Calculated properties

amorphous Al₂O₃ surface with F at an areal density of 7.2 atoms/nm², O atom (bonded to O and Al of the surface) of adsorbed atomic O, coverage 0.90 × 10¹⁴ cm⁻²; r²SCAN on r²SCAN+rVV10 geometries (remark: one small patch, and a learned potential made the glass; the surface is metastable, as it has a lower form; a bond of the surface opens); Bader charge of O (ground state) -0.74 e
monoclinic ZrO₂ (P2₁/c, #14), complex of an O vacancy defect and a substitutional Ga impurity at the Zr site, charge state +1, at the O site coordinated by 3 Zr at 2.05–2.16 Å; DFT-r2SCAN; Bader charge of O (one atom 3.0 Å from the defect's centre) -1.33 e; Bader charge of O (mean over 2 atoms 3.1 Å from the defect's centre) -1.33 e; Bader charge of O (one atom 3.2 Å from the defect's centre) -1.37 e; Bader charge of O (mean over 2 atoms 3.6 Å from the defect's centre) -1.33 e; Bader charge of Zr (one atom 3.7 Å from the defect's centre) 2.67 e; Bader charge of O (one atom 3.8 Å from the defect's centre) -1.37 e
α-quartz SiO₂, complex of the H interstitial and a Si vacancy defect, q = -3; DFT-r2SCAN; Bader charge of O (one atom 0.8 Å from the defect's centre) -1.61 e; Bader charge of Si (one atom 1.7 Å from the defect's centre) 3.24 e; Bader charge of Si (one atom 1.8 Å from the defect's centre) 3.21 e; Bader charge of O (one atom 2.1 Å from the defect's centre) -1.61 e; Bader charge of O (one atom 2.5 Å from the defect's centre) -1.60 e; Bader charge of O (one atom 2.7 Å from the defect's centre) -1.54 e
monoclinic HfO₂ (P2₁/c, #14), complex of the H interstitial and a substitutional Al impurity at the Hf site, q = -2; DFT-r2SCAN; Bader charge of O (one atom 4.1 Å from the defect's centre) -1.28 e; Bader charge of Hf (one atom 4.2 Å from the defect's centre) 2.64 e
anatase TiO₂ (I4₁/amd, #141), complex of an O vacancy defect and a substitutional Mg impurity at the Ti site, q = 0; DFT-r2SCAN; Bader charge of O (mean over 2 atoms 4.0 Å from the defect's centre, the lower in value of 2 sorts there) -1.18 e; Bader charge of O (one atom 4.0 Å from the defect's centre, the higher in value of 2 sorts there) -1.12 e; Bader charge of O (one atom 4.1 Å from the defect's centre) -1.13 e
bare Si(100), with buckled dimers (p(2×2)), O atom (bonded to H and O) of intact adsorbed H2O2, coverage 0.85 per nm²; r²SCAN on r²SCAN+rVV10 geometries (remark: at best metastable, as a reacted form is lower); Bader charge of O (ground state) -0.56 e
β-Si3N4(0001) with 6.0 NH2 and 6.0 NH per nm², O atom (in C3H9AlNO; bonded to C and Al; accepting 2 H bonds from N) of the adsorbed product of the step N-AlMe(OiPr)* + NH3 → N-Al(NH2)(OiPr)* + CH4 (earlier: AlMe2(OiPr) monomer binds at N-H and loses Me as CH4), coverage 0.67 per nm²; r²SCAN on r²SCAN+rVV10 geometries (remark: the product may have lower forms); Bader charge of O (ground state) -1.35 e; Bader charge of O (with the core hole, counting its charge) -0.78 e; adsorbate's gain of Bader electrons with the core hole (which overstates the charge transfer) 0.16
wurtzite ZnO (P63mc), Ag on Zn's site next to a vacancy of O, charge +1; DFT-r2SCAN; Bader charge of O (one atom 3.6 Å from the defect's centre) -1.26 e; Bader charge of O (one atom 3.7 Å from the defect's centre) -1.26 e; Bader charge of O (mean over 2 atoms 3.8 Å from the defect's centre) -1.26 e
amorphous Al2O3 between TaN(001) electrodes with 4.8 more O per nm², O atom (bonded to 3 Al at 1.74 to 1.84 Å; 4.3 Å into the amorphous Al2O3 from the electrode's outer plane) in a stack; DFT-r2SCAN (remark: one small model of the interface; the stack has a lower, rebuilt form); Bader charge of O (ground state) -1.72 e; gain of electrons on the atom with a core hole (in the bands within about 1 eV of the Fermi level) 0.00
Si0.5Ge0.5(100), with OH on each dimer's Si and H on its Ge, on alternate sides of the row, O atom (bonded to 2 Si of the surface; one of 3 alike) of reacted O3 (split into 3 × O (on Si)), coverage 0.82 per nm²; r²SCAN on r²SCAN+rVV10 geometries (remark: one random arrangement of the alloy; other products may be lower); Bader charge of O (ground state) -1.65 e; Bader charge of O (with the core hole, counting its charge) -0.98 e; adsorbate's gain of Bader electrons with the core hole (which overstates the charge transfer) 0.33; range of the initial-state O 1s shifts over the like atoms (highest less lowest) 0.27 eV
SiC (P63mc), O on C's site at the stacking fault (4,1) on (0001), 4H polytype, Zhdanov numbers counted towards the Si face, charge 0; r²SCAN (VASP); Bader charge of O (on the site nearest the fault plane) -1.7 e; shortest O-Si distance (on the site nearest the fault plane) 1.867 Å; displacement of O off its site (on the site nearest the fault plane) 0.29 Å; Bader charge of O (far from the fault) -1.7 e; shortest O-Si distance (far from the fault) 1.676 Å; displacement of O off its site (far from the fault) 0.71 Å
Mo(110)-(2×1) with 0.5 ML of O in threefold hollow sites, surface O atom (bonded to 3 Mo, and to Si of the adsorbate; 0.3 Å above the adsorbate-free surface's top heavy atom) beside reacted SiCl4 (split into Cl3Si (on O) and Cl (on Mo)), coverage 0.89 × 10¹⁴ cm⁻²; r²SCAN on r²SCAN+rVV10 geometries (remark: other products may be lower); Bader charge of O (ground state) -1.46 e; Bader charge of O (with the core hole, counting its charge) -0.92 e
ordered Hf₀.₅Zr₀.₅O₂ (Pc, #7), substitutional N impurity at the O site, polar orthorhombic phase, Hf and Zr in alternate (001) planes, charge -1, on the O site with 2 Hf at 2.12 to 2.24 Å and 2 Zr at 2.15 to 2.26 Å, atom: O with 2 Hf at 2.10 to 2.12 Å and 1 Zr at 2.14 Å, 4.2 Å from the defect; DFT-r2SCAN; Bader charge of O (ground state) -1.33 e; change in the Bader charge of O (from the perfect crystal) -0.01 e
Ru(0001)-(2×2) with 0.25 ML of O in hcp sites, O atom (bonded to C, and to Ru of the surface; one of 2 alike) of intact adsorbed RuCpEt(CO)2, coverage 0.99 × 10¹⁴ cm⁻²; r²SCAN on r²SCAN+rVV10 geometries (remark: at best metastable, as a reacted form is lower); Bader charge of O (ground state) -1.12 e; Bader charge of O (with the core hole, counting its charge) -0.74 e; adsorbate's gain of Bader electrons with the core hole (which overstates the charge transfer) 0.84; range of the initial-state O 1s shifts over the like atoms (highest less lowest) 0.05 eV
tetragonal rutile SnO₂, substitutional Sb impurity at the Sn site, charge +1, atom: O with 1 Sb at 2.00 Å and 2 Sn at 2.11 Å, 2.0 Å from the defect; DFT-r2SCAN; Bader charge of O (ground state) -1.27 e; change in the Bader charge of O (from the perfect crystal) 0.02 e
bare amorphous InGaZnO4, surface O atom (bonded to Ga and 2 In; 2.9 Å below the adsorbate-free surface's top heavy atom) beside reacted InEt3 (split into C4H10In (on O) and C2H5 (on In)), coverage 0.86 per nm²; r²SCAN on r²SCAN+rVV10 geometries (remark: one small patch, and a learned potential made the glass; other products may be lower); Bader charge of O (ground state) -1.26 e; Bader charge of O (with the core hole, counting its charge) -0.79 e
AuAl₂ (Fm3̄m, #225), O bound to the Al vacancy, O adjacent to 3 Al, after one Au hops from its regular site into the Al vacancy; DFT-r2SCAN; Bader charge of O -1.76 e; Bader volume of O 15.4 Å³
A-type La₂O₃, substitutional Sn impurity at the La site, charge -1, atom: O with 5 La at 2.41 to 2.85 Å, 3.1 Å from the defect; DFT-r2SCAN; Bader charge of O (ground state) -1.41 e; change in the Bader charge of O (from the perfect crystal) 0.03 e
β-Ga₂O₃, substitutional N impurity at the O site, charge state +1, at the O site coordinated by 3 Ga at 1.84–1.94 Å; DFT-r2SCAN; Bader charge of O (mean over 4 atoms 3.1 Å from the defect's centre) -1.29 e; Bader charge of Ga (one atom 3.1 Å from the defect's centre) 1.98 e; Bader charge of O (mean over 2 atoms 4.5 Å from the defect's centre) -1.29 e
Cu2O (Pn-3m), interstitial H, charge +1; DFT-r2SCAN; Bader charge of O (one atom 1.4 Å from the defect's centre) -1.10 e; Bader charge of Cu (one atom 1.4 Å from the defect's centre) 0.45 e; Bader charge of O (one atom 1.7 Å from the defect's centre) -1.23 e; Bader charge of Cu (one atom 2.6 Å from the defect's centre) 0.57 e; Bader charge of Cu (mean over 2 atoms 2.7 Å from the defect's centre) 0.53 e; Bader charge of Cu (mean over 2 atoms 3.0 Å from the defect's centre) 0.52 e
alpha-quartz GeO2 (P3121), vacancy of O next to interstitial H, charge +1, atom: O with 1 H at 1.01 Å and 2 Ge at 1.87 to 1.95 Å, 1.0 Å from the defect; DFT-r2SCAN (remark: the vacancy's electrons may be shared out unevenly); Bader charge of O (ground state) -1.29 e; change in the Bader charge of O (from the perfect crystal) -0.03 e
TiAl3 (I4/mmm), interstitial O, another low site, O next to 3 Al and 1 Ti, 1.61 Å from the nearest ideal Al site; DFT-r2SCAN; Bader charge of O -1.77 e; Bader volume of O 11.6 Å³
Ti₂N (P4₂/mnm, #136), Oᵢ diffusion, at the highest saddle for diffusion in three dimensions, O next to 6 Ti, host N displaced off the lattice sites; DFT-r2SCAN; Bader charge of O -1.41 e; Bader volume of O 10.2 Å³
cubic Y2O3 (Ia-3), vacancy of Y, charge -3, on the Y site with 6 O at 2.28 Å; DFT-r2SCAN; Bader charge of O (mean over 6 atoms 2.6 Å from the defect's centre) -1.42 e; Bader charge of Y (mean over 6 atoms 3.5 Å from the defect's centre) 2.19 e; Bader charge of Y (mean over 4 atoms 4.0 Å from the defect's centre) 2.18 e